Computed values

oxidation by aqueous ClO⁻ of the Si–H bond in silicon modeled as a Si(SiH3)2(OH)–H cluster, reactants plus 3 explicit H2O, etchant conc. 1 M, multistep oxidative route by ωB97M-V/SMD//B3LYP-D4 (remark: this method missed its lab check) → Gibbs free energy of the reactant complex relative to the separated reactants at 25 °C 17.6 kJ/mol, Gibbs free energy of the first transition state (Si-O bond formation) relative to the separated reactants at 25 °C 28.6 kJ/mol, ΔG(INT) vs. separated reactants (adduct, 25 °C) 23.4 kJ/mol, free-energy barrier height of TS2 vs. free reactants (H–O made, Si–H and O–Cl broken), 25 °C 70.9 kJ/mol, ΔG of the product complex vs. separated reactants (25 °C) -404.0 kJ/mol